First-principles data

When C5H9N2NaO6 [P-1] is calculated with r²SCAN+rVV10, the elastic constant (C11) is 43.0 GPa, the elastic constant (C12) is 15.7 GPa, the elastic constant (C13) is 22.5 GPa, the elastic constant (C22) is 24.0 GPa, the elastic constant (C23) is 14.8 GPa and the elastic constant (C33) is 44.9 GPa.

We ran r²SCAN on Mg23Th6 [Fm-3m] and found that its absorption of a small sphere in water (400 to 700 nm) is 16 μm²/μm³ and its absorption of a small sphere in water (700 to 1350 nm) is 2.6 μm²/μm³.

When GaInMg [Amm2] is calculated with r²SCAN, the electrons per atom (filled shells, In 5s) is 1.3, the band centre from the Fermi level (filled shells, In 5s) is -5.26 eV, the electrons per atom (filled shells, In 5p) is 2.3, the band centre from the Fermi level (filled shells, In 5p) is -3.63 eV, the electrons per atom (filled shells, Ga 4s) is 1.4 and the band centre from the Fermi level (filled shells, Ga 4s) is -5.53 eV.

When TaCrInO6 [P4_2nm] is calculated with r²SCAN+U, the electron mass (in the ab plane) is 3.5 m_e and the electron mass (along c) is 11 m_e.

We ran r²SCAN+rVV10 on LiBiO2 [P4/nmm] and found that its gap slope with pressure is -23.5 meV/GPa, its computed gap slope with log volume is 1.43 eV, its computed least direct gap slope with log volume is 1.29 eV and its hydrostatic bulk modulus is 61.0 GPa.

When CoSi4 [P3_121] is calculated with r²SCAN, the mean Bader charge (Co) is -0.88 e and the mean Bader charge (Si) is 0.22 e.

When Cu4RhNi [P4/mmm] is calculated with r²SCAN, the unscreened plasma energy of free electrons is 6.05 eV, the least unscreened plasma energy over polarisations is 5.24 eV, the plasmonic quality −ε1/ε2 at 633 nm is 0.59, the sunlight absorbed by an opaque piece is 30 %, the daylight through a 10 nm film is 24 % and the width of hyperbolic range is 0.00 eV.

When Cr2AgO6 [P-1] is calculated with r²SCAN+U, the electron density of states mass is 5.1 m_e, the effective density of conduction states at 300 K is 2.9e+20 per cm³, the distance to the next conduction band of its spin is 0.01 eV, the distance to the conduction bottom of the other spin is 0.23 eV, the hole mass is 3.3 m_e and the hole density of states mass is 3.6 m_e.

When Sc3CeNa4Se8 [R-3m] is calculated with r²SCAN, the nearest neighbours (Sc–Se) is 2.75 Å, the nearest neighbours (Na–Se) is 2.90 Å and the nearest neighbours (Ce–Se) is 2.91 Å.

When tetragonal perovskite MnKF3 [I4/mcm] is calculated with r²SCAN+U, the nearest neighbours (Mn–F) is 2.11 Å and the nearest neighbours (K–F) is 2.76 Å.

When La6PtIn3 [Pnnm] is calculated with r²SCAN, the electrons per atom (filled shells, In 5s) is 1.2, the band centre from the Fermi level (filled shells, In 5s) is -5.18 eV, the electrons per atom (filled shells, In 5p) is 2.1 and the band centre from the Fermi level (filled shells, In 5p) is -1.15 eV.

We ran r²SCAN+rVV10 shifted to the HSE06 gap on RbLiCdCl4 [P21/m] and found that its refractive index at 589 nm (along b) is 1.72, its refractive index at 589 nm (at 40° from c) is 1.73 and its refractive index at 589 nm (at 49° from a) is 1.77.